DFT results

When Rb5K3S4 (Pm) is calculated with optB88-vdW, the reciprocal of the direction-averaged inverse hole effective mass is 1.785 m0.